Within RPBE, Al self-interstitial diffusion along a grain boundary in CsCl-type NiAl (Σ3 symmetric tilt, plane (111), axis [1$\bar{1}$0]) (remark: not checked against measurements; the defect's lowest form includes an antisite, and might come apart) is found to have a defect segregation energy, E$_{seg}$, from the NiAl bulk to the boundary (negative for attraction) of -3.82 eV.
diffusion of the Ni vacancy along the coincidence interface of NiAl(110) with bcc Ta(110) (commensurate 2:3 supercell, rotated 0°, with Ta strained 0.1%/0.1%) was studied in RPBE (remark: the same calculation in r2SCAN missed its lab check; an idealized interface), where its defect segregation energy, E$_{seg}$, from the NiAl bulk to the boundary (negative for attraction) equals 0.02 eV.